{"formula": "CoAg3Al3", "sg": "R3m, No. 160", "xc": "PBEsol+DMFT", "maximum dynamically screened moment of a d shell in the paramagnetic state [μB]": 0.584, "maximum instantaneous local moment of a d shell [μB]": 1.492, "quasiparticle mass enhancement factor m*/mb": 1.673}
{"formula": "Ba2MnTaO6", "sg": "Fm-3m, No. 225", "xc": "PBEsol+DMFT", "maximum dynamically screened moment of a d shell in the paramagnetic state [μB]": 3.890, "maximum instantaneous local moment of a d shell [μB]": 3.969}
{"formula": "Rh2CoAs", "sg": "I4/mmm, No. 139", "case": "in the Rh2CoSb lattice", "xc": "PBEsol+DMFT", "maximum dynamically screened moment of a d shell in the paramagnetic state [μB]": 1.657, "maximum instantaneous local moment of a d shell [μB]": 1.906}
{"formula": "ZrCo2Sb2", "sg": "P-3m1, No. 164", "case": "under 3 GPa pressure", "xc": "PBEsol+DMFT", "maximum dynamically screened moment of a d shell in the paramagnetic state [μB]": 0.160, "maximum instantaneous local moment of a d shell [μB]": 1.383, "quasiparticle mass enhancement factor m*/mb": 1.323}
{"formula": "Chevrel-phase Mo3Se4", "xc": "PBEsol+DMFT", "maximum dynamically screened moment of a d shell in the paramagnetic state [μB]": 0.168, "maximum instantaneous local moment of a d shell [μB]": 1.744, "quasiparticle mass enhancement factor m*/mb": 1.133}
{"formula": "V2MnSn5Si", "sg": "C2, No. 5", "case": "+3.6% (001) biaxial strain, out-of-plane dimension fixed", "xc": "PBEsol+DMFT", "maximum dynamically screened moment of a d shell in the paramagnetic state [μB]": 3.244, "maximum instantaneous local moment of a d shell [μB]": 3.441}
{"formula": "Mo2VCr2N5", "sg": "R3m, No. 160", "xc": "PBEsol+DMFT", "maximum dynamically screened moment of a d shell in the paramagnetic state [μB]": 2.607, "maximum instantaneous local moment of a d shell [μB]": 2.888}
{"formula": "HfMnCoPt", "sg": "Pmmm, No. 47", "case": "(001) biaxial strain, ε = +0.5%", "xc": "PBEsol+DMFT", "maximum dynamically screened moment of a d shell in the paramagnetic state [μB]": 3.179, "maximum instantaneous local moment of a d shell [μB]": 3.409}
{"formula": "MnPdNiGa", "sg": "I-4m2, No. 119", "case": "(001) biaxial strain, ε = +2%", "xc": "PBEsol+DMFT", "maximum dynamically screened moment of a d shell in the paramagnetic state [μB]": 3.646, "maximum instantaneous local moment of a d shell [μB]": 3.777}
{"formula": "NbRu4Al3", "sg": "Cmmm", "xc": "PBEsol+DMFT", "maximum dynamically screened moment of a d shell in the paramagnetic state [μB]": 0.040, "maximum instantaneous local moment of a d shell [μB]": 1.665, "quasiparticle mass enhancement factor m*/mb": 1.128}
{"formula": "Sr2La2NiW2O12", "sg": "R-3m", "case": "at 10 GPa", "xc": "PBEsol+DMFT", "maximum dynamically screened moment of a d shell in the paramagnetic state [μB]": 1.795, "maximum instantaneous local moment of a d shell [μB]": 1.859}
{"formula": "MoAl", "sg": "Pmma", "xc": "PBEsol+DMFT", "maximum dynamically screened moment of a d shell in the paramagnetic state [μB]": 0.106, "maximum instantaneous local moment of a d shell [μB]": 1.745, "quasiparticle mass enhancement factor m*/mb": 1.107}
{"formula": "CrIrZn4", "sg": "C2/m, No. 12", "xc": "PBEsol+DMFT", "remark": "not the ground state", "maximum dynamically screened moment of a d shell in the paramagnetic state [μB]": 3.665, "maximum instantaneous local moment of a d shell [μB]": 3.845}
{"formula": "Ba3PdO4", "sg": "R-3c, No. 167", "xc": "PBEsol+DMFT", "maximum dynamically screened moment of a d shell in the paramagnetic state [μB]": 1.054, "maximum instantaneous local moment of a d shell [μB]": 1.284}
{"formula": "Hf5TaVC3", "sg": "P3m1, No. 156", "xc": "PBEsol+DMFT", "maximum dynamically screened moment of a d shell in the paramagnetic state [μB]": 1.628, "maximum instantaneous local moment of a d shell [μB]": 2.435, "quasiparticle mass enhancement factor m*/mb": 1.872}
{"formula": "CuInC4N4", "sg": "P-43m, No. 215", "xc": "PBEsol+DMFT", "maximum dynamically screened moment of a d shell in the paramagnetic state [μB]": 0.005, "maximum instantaneous local moment of a d shell [μB]": 0.325}
{"formula": "CoNi2Pd3", "sg": "R32, No. 155", "xc": "PBEsol+DMFT", "maximum dynamically screened moment of a d shell in the paramagnetic state [μB]": 1.826, "maximum instantaneous local moment of a d shell [μB]": 1.968}
{"formula": "Hf2FeAl", "sg": "P4/mmm, No. 123", "xc": "PBEsol+DMFT", "maximum dynamically screened moment of a d shell in the paramagnetic state [μB]": 0.892, "maximum instantaneous local moment of a d shell [μB]": 1.859, "quasiparticle mass enhancement factor m*/mb": 2.047}
{"formula": "Co3Ga", "sg": "Immm", "xc": "PBEsol+DMFT", "maximum dynamically screened moment of a d shell in the paramagnetic state [μB]": 0.975, "maximum instantaneous local moment of a d shell [μB]": 1.627, "quasiparticle mass enhancement factor m*/mb": 2.914}
{"formula": "AgNi2IO6", "sg": "R3", "case": "+2% biaxial strain in the (0001) plane", "xc": "PBEsol+DMFT", "remark": "not the ground state", "maximum dynamically screened moment of a d shell in the paramagnetic state [μB]": 1.909, "maximum instantaneous local moment of a d shell [μB]": 1.936}
{"formula": "CsCoS2", "sg": "Immm, No. 71", "case": "(100) biaxial strain, ε = -1.5%", "xc": "PBEsol+DMFT", "maximum dynamically screened moment of a d shell in the paramagnetic state [μB]": 0.663, "maximum instantaneous local moment of a d shell [μB]": 1.661, "quasiparticle mass enhancement factor m*/mb": 1.649}
{"formula": "C12H12Cl4N2Ni", "sg": "P-1", "case": "on the lattice of C12H12Cl4N2Pd", "xc": "PBEsol+DMFT", "maximum dynamically screened moment of a d shell in the paramagnetic state [μB]": 1.522, "maximum instantaneous local moment of a d shell [μB]": 1.615}
{"formula": "LuNbSe4", "sg": "C2/c, No. 15", "xc": "PBEsol+DMFT", "maximum dynamically screened moment of a d shell in the paramagnetic state [μB]": 0.082, "maximum instantaneous local moment of a d shell [μB]": 1.663}
{"formula": "MoTaS4", "sg": "P-6m2, No. 187", "case": "uniaxial strain ∥ [0001]: -1.5%", "xc": "PBEsol+DMFT", "maximum dynamically screened moment of a d shell in the paramagnetic state [μB]": 0.055, "maximum instantaneous local moment of a d shell [μB]": 1.742, "quasiparticle mass enhancement factor m*/mb": 1.006}